Relaxed structures from a DFT study of these cases:
- Re (P63/mmc)
- pseudomorphic Re on bare cubic TaN(100)

They can include metastable forms and reference structures, such as a clean host or a free molecule. Learned potentials proposed many of the starting structures, and made any amorphous part.

Whole layers (N3ReTa3), relaxed in r2SCAN+rVV10 with the first 2 atoms held:
7
Lattice="3.1022 0 0 0 3.1022 0 0 0 26.5" pbc="T T F"
Ta 0 0 2
N 1.551 1.551 2
Ta 1.546 1.546 4.182
N 3.093 3.093 4.159
N 1.562 1.562 6.283
Ta 0.028 0.028 7.02
Re 0.742 0.742 9.134

Whole layers (N3ReTa3), relaxed in r2SCAN+rVV10 with the first 2 atoms held:
7
Lattice="3.1022 0 0 0 3.1022 0 0 0 26.5" pbc="T T F"
Ta 0 0 2
N 1.551 1.551 2
Ta 1.171 1.93 4.095
N 2.712 0.388 4.391
N 1.168 1.932 6.324
Ta 2.722 0.378 6.677
Re 1.137 1.959 8.372

Whole layers (N3ReTa3), relaxed in r2SCAN+rVV10 with the first 2 atoms held:
7
Lattice="3.1022 0 0 0 3.1022 0 0 0 26.5" pbc="T T F"
Ta 0 0 2
N 1.551 1.551 2
Ta 1.173 1.174 4.094
N 2.714 2.715 4.39
N 1.171 1.172 6.324
Ta 2.725 2.726 6.677
Re 1.143 1.144 8.371

Whole layers (N3ReTa3), relaxed in r2SCAN+rVV10 with the first 2 atoms held:
7
Lattice="3.1022 0 0 0 3.1022 0 0 0 26.5" pbc="T T F"
Ta 0 0 2
N 1.551 1.551 2
Ta 1.929 1.929 4.094
N 0.388 0.388 4.388
N 1.931 1.931 6.322
Ta 0.377 0.377 6.674
Re 1.958 1.958 8.368

Whole layers (N3ReTa3), relaxed in PBEsol with the first 2 atoms held:
7
Lattice="3.1022 0 0 0 3.1022 0 0 0 26.5" pbc="T T F"
Ta 0 0 2
N 1.551 1.551 2
Ta 1.551 1.551 4.104
N 0 0 4.241
N 1.551 1.551 6.277
Ta 0 0 6.568
Re 1.55 1.55 8.277

Whole layers (N3ReTa3), relaxed in rev-vdW-DF2 with the first 2 atoms held:
7
Lattice="3.1022 0 0 0 3.1022 0 0 0 26.5" pbc="T T F"
Ta 0 0 2
N 1.551 1.551 2
Ta 1.551 1.551 4.12
N 0 0 4.287
N 1.551 1.551 6.327
Ta 0 0 6.646
Re 1.551 1.551 8.364

Whole layers (N3ReTa3), relaxed in rev-vdW-DF2 with the first 2 atoms held:
7
Lattice="3.1022 0 0 0 3.1022 0 0 0 26.5" pbc="T T F"
Ta 0 0 2
N 1.551 1.551 2
Ta 1.849 1.849 4.107
N 0.311 0.311 4.349
N 1.862 1.862 6.333
Ta 0.306 0.306 6.659
Re 1.869 1.869 8.377

Whole layers (N3ReTa3), relaxed in RPBE with the first 2 atoms held:
7
Lattice="3.1022 0 0 0 3.1022 0 0 0 26.5" pbc="T T F"
Ta 0 0 2
N 1.551 1.551 2
Ta 1.551 1.551 4.135
N 0 0 4.343
N 1.551 1.551 6.402
Ta 0 0 6.745
Re 1.551 1.551 8.472

Whole layers (N3ReTa3), relaxed in RPBE with the first 2 atoms held:
7
Lattice="3.1022 0 0 0 3.1022 0 0 0 26.5" pbc="T T F"
Ta 0 0 2
N 1.551 1.551 2
Ta 1.917 1.917 4.245
N 0.372 0.372 4.764
N 1.924 1.924 6.658
Ta 0.373 0.373 6.995
Re 1.934 1.934 8.745

Whole layers (N3Re2Ta3), relaxed in r2SCAN+rVV10 with the first 2 atoms held:
8
Lattice="3.1022 0 0 0 3.1022 0 0 0 26.5" pbc="T T F"
Ta 0 0 2
N 1.551 1.551 2
Ta 1.957 1.957 4.182
N 0.402 0.402 4.708
N 1.944 1.944 6.569
Ta 0.391 0.391 6.837
Re 1.948 1.948 8.717
Re 0.396 0.396 10.086

Whole layers (N3Re2Ta3), relaxed in r2SCAN+rVV10 with the first 2 atoms held:
8
Lattice="3.1022 0 0 0 3.1022 0 0 0 26.5" pbc="T T F"
Ta 0 0 2
N 1.551 1.551 2
Ta 1.551 1.551 4.088
N 0 0 4.341
N 1.551 1.551 6.354
Ta 0 0 6.596
Re 1.551 1.551 8.467
Re 0 0 9.834

Whole layers (N3Re2Ta3), relaxed in r2SCAN+rVV10 with the first 2 atoms held:
8
Lattice="3.1022 0 0 0 3.1022 0 0 0 26.5" pbc="T T F"
Ta 0 0 2
N 1.551 1.551 2
Ta 1.144 1.144 4.184
N 2.699 2.699 4.711
N 1.156 1.156 6.571
Ta 2.709 2.709 6.84
Re 1.152 1.152 8.72
Re 2.703 2.703 10.089

Whole layers (N3Re2Ta3), relaxed in PBEsol with the first 2 atoms held:
8
Lattice="3.1022 0 0 0 3.1022 0 0 0 26.5" pbc="T T F"
Ta 0 0 2
N 1.551 1.551 2
Ta 1.911 1.911 4.164
N 0.355 0.355 4.671
N 1.893 1.893 6.545
Ta 0.341 0.341 6.785
Re 1.898 1.898 8.676
Re 0.346 0.346 10.041

Whole layers (N3Re2Ta3), relaxed in rev-vdW-DF2 with the first 2 atoms held:
8
Lattice="3.1022 0 0 0 3.1022 0 0 0 26.5" pbc="T T F"
Ta 0 0 2
N 1.551 1.551 2
Ta 1.909 1.909 4.211
N 0.349 0.349 4.77
N 1.895 1.895 6.645
Ta 0.343 0.343 6.895
Re 1.897 1.897 8.803
Re 0.346 0.346 10.2

Whole layers (N3Re2Ta3), relaxed in RPBE with the first 2 atoms held:
8
Lattice="3.1022 0 0 0 3.1022 0 0 0 26.5" pbc="T T F"
Ta 0 0 2
N 1.551 1.551 2
Ta 1.551 1.551 4.252
N 0 0 4.948
N 1.551 1.551 6.88
Ta 0 0 7.096
Re 1.551 1.551 9.047
Re 0 0 10.467

Whole layers (N3Re2Ta3), relaxed in RPBE with the first 2 atoms held:
8
Lattice="3.1022 0 0 0 3.1022 0 0 0 26.5" pbc="T T F"
Ta 0 0 2
N 1.551 1.551 2
Ta 1.857 1.857 4.25
N 0.29 0.29 4.881
N 1.841 1.841 6.795
Ta 0.29 0.29 7.032
Re 1.843 1.843 8.969
Re 0.292 0.292 10.391

Whole layers (N3Re3Ta3), relaxed in r2SCAN+rVV10 with the first 2 atoms held:
9
Lattice="3.1022 0 0 0 3.1022 0 0 0 26.5" pbc="T T F"
Ta 0 0 2
N 1.551 1.551 2
Ta 1.143 1.144 4.139
N 2.684 2.686 4.553
N 1.142 1.143 6.417
Ta 2.693 2.695 6.75
Re 1.141 1.142 8.536
Re 2.685 2.688 10.214
Re 1.141 1.142 11.481

Whole layers (N3Re3Ta3), relaxed in r2SCAN+rVV10 with the first 2 atoms held:
9
Lattice="3.1022 0 0 0 3.1022 0 0 0 26.5" pbc="T T F"
Ta 0 0 2
N 1.551 1.551 2
Ta 1.957 1.957 4.139
N 0.415 0.415 4.554
N 1.957 1.957 6.418
Ta 0.406 0.406 6.751
Re 1.959 1.959 8.537
Re 0.412 0.412 10.215
Re 1.959 1.959 11.482

Whole layers (N3Re3Ta3), relaxed in PBEsol with the first 2 atoms held:
9
Lattice="3.1022 0 0 0 3.1022 0 0 0 26.5" pbc="T T F"
Ta 0 0 2
N 1.551 1.551 2
Ta 1.551 1.551 4.097
N 0 0 4.265
N 1.551 1.551 6.287
Ta 0 0 6.544
Re 1.551 1.551 8.351
Re 0 0 10.029
Re 1.551 1.551 11.288

Whole layers (N3Re3Ta3), relaxed in PBEsol with the first 2 atoms held:
9
Lattice="3.1022 0 0 0 3.1022 0 0 0 26.5" pbc="T T F"
Ta 0 0 2
N 1.551 1.551 2
Ta 1.873 1.873 4.08
N 0.328 0.328 4.349
N 1.86 1.86 6.299
Ta 0.308 0.308 6.578
Re 1.87 1.87 8.375
Re 0.316 0.316 10.052
Re 1.868 1.868 11.315

Whole layers (N3Re3Ta3), relaxed in rev-vdW-DF2 with the first 2 atoms held:
9
Lattice="3.1022 0 0 0 3.1022 0 0 0 26.5" pbc="T T F"
Ta 0 0 2
N 1.551 1.551 2
Ta 1.551 1.551 4.115
N 0 0 4.323
N 1.551 1.551 6.342
Ta 0 0 6.627
Re 1.551 1.551 8.435
Re 0 0 10.139
Re 1.551 1.551 11.423

Whole layers (N3Re3Ta3), relaxed in rev-vdW-DF2 with the first 2 atoms held:
9
Lattice="3.1022 0 0 0 3.1022 0 0 0 26.5" pbc="T T F"
Ta 0 0 2
N 1.551 1.551 2
Ta 1.932 1.932 4.208
N 0.388 0.388 4.705
N 1.934 1.934 6.553
Ta 0.384 0.384 6.869
Re 1.934 1.934 8.68
Re 0.391 0.391 10.367
Re 1.934 1.934 11.661

Whole layers (N3Re3Ta3), relaxed in RPBE with the first 2 atoms held:
9
Lattice="3.1022 0 0 0 3.1022 0 0 0 26.5" pbc="T T F"
Ta 0 0 2
N 1.551 1.551 2
Ta 1.551 1.551 4.139
N 0 0 4.438
N 1.551 1.551 6.452
Ta 0 0 6.757
Re 1.551 1.551 8.579
Re 0 0 10.31
Re 1.551 1.551 11.625

Whole layers (N3Re3Ta3), relaxed in RPBE with the first 2 atoms held:
9
Lattice="3.1022 0 0 0 3.1022 0 0 0 26.5" pbc="T T F"
Ta 0 0 2
N 1.551 1.551 2
Ta 1.895 1.895 4.261
N 0.341 0.341 4.843
N 1.892 1.892 6.72
Ta 0.342 0.342 7.028
Re 1.892 1.892 8.868
Re 0.344 0.344 10.581
Re 1.891 1.891 11.902
